Computed values

Formula & Symmetry & System & Method & Remark & Result \\
\hline
ordered W$_{0.2}$Mo$_{0.8}$Ge$_2$(001) & Fmmm & film 11.7 angstroms in thickness & SevenNet-l3i5 (machine-learned potential) & - & surface energy 1.17 J/m2 \\
La1 Pd4 Sr3 & P4/mmm & neutral strontium vacancy (8-fold site), 32-atom supercell & vdW-DF2 & - & density of states within about 0.4 eV of the Fermi level 0.394 states/eV per atom \\
Rb2KTlBr4 & P2/m & neutral Br vacancy (next to 2 K, 3 Rb and 1 Tl), 32-atom cell, from the pure elements & DFT (LDA) & doubtful: it includes the strain energy of another functional's geometry & formation energy 4.63 eV \\
orthorhombic BaSi$_2$ & - & substitutional tungsten impurity at the silicon site (site 2 of 3), 1 in every 16 substituted & hybrid DFT (HSE06) & doubtful: the moment doesn't fit the electron count, so bands are partly filled on this k-mesh & calculated gap between filled and empty levels 0.000 eV; net spin moment of the cell 1 μB; largest spin moment on one atom 0.897 μB \\
Rb2Li4SbBi & Pmm2 & neutral Rb interstitial, 32-atom cell, from the pure elements & DFT-PBEsol & doubtful & formation energy 1.25 eV \\
NbWMo6 & P4/mmm & - & OFR2 & - & density of states within about 0.4 eV of the Fermi level 0.516 states/eV per atom \\
Cu2 Pt3 W1 & P4/mmm & - & DFT (LDA) & - & calculated band gap 0.00 eV \\
Bi1 Cu1 Zn1 & - & substitutional tin impurity at the bismuth site in a sheet, 1 in every 8 substituted & hybrid DFT (HSE06) & doubtful & density of states within about 0.4 eV of the Fermi level 0.218 states/eV per atom \\
As1 S1 Sb1 Se2 & Cm & - & LDA (VWN) & doubtful: the gap is so narrow that the bands may be inverted & hole mass (harmonic mean over directions) 0.386 m_e \\
ordered Ba$_{0.5}$Sr$_{0.5}$SnZnSb$_2$ & Cm & - & DFT-PBEsol & - & density of states within about 0.4 eV of the Fermi level 0.201 states/eV per atom; energy of mixing from BaSnZnSb2 and SrSnZnSb2 in the Cmc21 structure 3.281 meV/atom \\
Co1 Hf2 Sn1(100) & P2$_1$/m & film 5.4 angstroms in thickness & hybrid DFT (HSE06) & - & density of states within about 0.2 eV of the Fermi level 0.509 states/eV per atom \\
hexagonal K$_3$Bi & P6$_3$/mmc & substitutional tellurium impurity at the bismuth site, 1 in every 6 substituted & hybrid DFT (HSE06) & doubtful & net spin moment of the cell 0.999 μB \\